Ag1 Bi1 Sn3 Te5 (space group R3m) / r²SCAN+rVV10 / volume 30.8 Å³/atom